Simulation summary

r2SCAN on r2SCAN+rVV10 geometries run on bare Mo(110), Al atom (in CH3Al; bonded to C, and to 4 Mo of the surface) of reacted AlHMe2 (split into CH3Al (on Mo), H (on Mo) and CH3 (on Mo)), coverage 0.89 per nm² (remark: other products may be lower) finished: Bader charge of Al (ground state) = 1.28 e, Bader charge of Al (with the core hole, counting its charge) = 0.21 e, adsorbate's gain of Bader electrons with the core hole (which overstates the charge transfer) = 1.90
rev-vdW-DF2 run on MgO(100)-supported Ir_5 cluster (bare support), unreacted with the surface (remark: the same calculation in r2SCAN+rVV10 missed its lab check; a larger cell may hold a lower, longer shape; the flat form isn't level) finished: energy of the heaped or upright form less the flat-lying form = -1.42 eV
r2SCAN meta-GGA run on Al diffusion along the Σ17 (410)[001] symmetric tilt grain boundary in fcc Cu (remark: this method missed its lab check) finished: segregation energy from its most stable site in bulk Cu (negative if bound) = -0.16 eV
transition-state theory on ωB97M-V//r2SCAN+rVV10 run on NH2/NH-terminated amorphous Si3N4 (4.3 NH2/nm², 4.3 NH/nm²), reaction N-H* + Ru(EtCp)2 → N-Ru(EtCp)* + EtCpH (Ru(EtCp)2 = bis(ethylcyclopentadienyl)ruthenium) at a full inhibitor layer of 1,2,4-triazole (bound by triazole + NH2* → C2H2N3* + NH3; 3.4 per nm²), 1.16 nm² cell, gas at 10 Pa (remark: not checked against measurements; its edge-sharing tetrahedra may be unusually reactive; one patch of a glass that a learned potential made; the slab has a lower form; with estimated vibrations) finished: Arrhenius activation energy of the reaction from the adsorbed state (250 °C) = 3.40 eV, log10 of the rate constant of the reaction from the adsorbed state in s⁻¹ (250 °C) = -19.8, log10 of the reverse rate constant in s⁻¹ (250 °C) = 1.1, Arrhenius activation energy of desorption of the gaseous product (250 °C) = 0.79 eV, log10 of the rate constant of desorption of the gaseous product in s⁻¹ (250 °C) = 10.8, log10 of the reaction probability per collision (250 °C) = -29.4
r2SCAN+rVV10 run on wurtzite Al0.75Sc0.25N with Zr on 6.25% of the cation sites and compensating vacancies on 2.08% of the cation sites, (0001) film at +2% biaxial strain, one quasi-random Al32Sc12Zr3N48 cell finished: volume per cation site = 23.26 Å³, c/a ratio = 1.440, mean internal parameter u = 0.4153, mean in-plane stress (positive if tensile) = 5.7 GPa
optB88-vdW//rev-vdW-DF2 run on CHCHC* → CHC* + CH* on Ni(111) (remark: not checked against measurements) finished: reaction energy (each species adsorbed separately) = -0.04 eV
LAK on r2SCAN geometries run on low-density amorphous structure of InGaZnO4 at 4.75 grams per cubic centimetre, O atom (bonded to 2 In, 1 Ga and 1 Zn; 2.50 Å from the defect) at an O vacancy (charge +2; the missing O was bonded to 1 In, 1 Ga and 2 Zn; nearest metals Zn at 2.0 Å, Ga at 2.1 Å, Zn at 2.1 Å, In at 2.9 Å and Zn at 3.1 Å) (remark: such values missed their lab check; a learned potential made the glass; the sign means little, as η is near 1) finished: quadrupole coupling C_Q of ¹⁷O = 1.58 MHz
harmonic transition-state theory on rev-vdW-DF2 run on the reaction CH3C(CH3)NCH* → CH3C(CH3)NC* + H* on Ni/Si-terminated NiSi(111) (remark: this method missed its lab check on barriers) finished: log10 of the forward rate constant in s⁻¹ (200 °C) = 0.9, log10 of the forward rate constant in s⁻¹ (300 °C) = 2.9, log10 of the forward rate constant in s⁻¹ (400 °C) = 4.3, log10 of the backward rate constant in s⁻¹ (300 °C, per site at unit coverages) = 3.0
ωB97M-V/SMD//B3LYP-D4 with no outer waters run on aqueous half-reaction [SnF(OH)3(H2O)2] + 2 H⁺ + 2 e⁻ ⇌ [SnF(OH)(H2O)2] + 2 H2O (remark: this method missed its lab check; the method's mean absolute error on like measurements is 0.49 V) finished: standard reduction potential vs SHE = 0.30 V
r2SCAN+rVV10 run on w-Al0.75Sc0.25N with 6.25% O on the anion sublattice and 2.08% compensating vacancies on the cation sublattice, (0001) film at -3% biaxial strain, one quasi-random Al35Sc12N45O3 cell, single domain (remark: not checked against measurements) finished: piezoelectric constant e33 = 1.33 C/m², piezoelectric constant e31 = -0.79 C/m², piezoelectric constant e15 = -0.49 C/m², piezoelectric constant e31,f of a clamped film = -1.31 C/m²
HSE06 on r2SCAN geometries run on amorphous gallium-zinc oxide (1:5 Ga:Zn), Zn atom (bonded to 4 O; 2.68 Å from the defect) at interstitial H (charge +1; as a hydroxyl; nearest metals Zn at 2.3 Å, Zn at 2.4 Å, Zn at 2.5 Å, Zn at 2.7 Å and Zn at 2.7 Å) (remark: such values missed their lab check; a learned potential made the glass; includes a lasting rearrangement of the glass) finished: quadrupole coupling C_Q of ⁶⁷Zn = 30.5 MHz
DD-r2SCAN run on gallium arsenide (GaAs), W(i), in its lowest form at each charge finished: relaxation volume (charge +1, Fermi level at the valence band top) = 9.6 Å³, relaxation volume (charge +1, Fermi level at the conduction band bottom) = 27.8 Å³, slope of the formation energy with tensile biaxial strain in the (001) plane (charge +1, Fermi level at the valence band top) = -51 meV/%, slope of the formation energy with tensile strain under uniaxial stress along [110] (charge +1, Fermi level at the valence band top, minimum over orientations) = -34 meV/%, slope of the formation energy with tensile strain under uniaxial stress along [110] (charge +1, Fermi level at the valence band top, maximum over orientations) = -17 meV/%